First-principles data

Q: What does SevenNet-0 (machine-learned potential) give for neutral Vac_{Ni} (site 2 of 3) in Ni₅Cu₃ (R3̄m) (Ni-rich environment, 32 atoms per supercell)?
A: The defect formation enthalpy ΔH_f is 0.8 eV.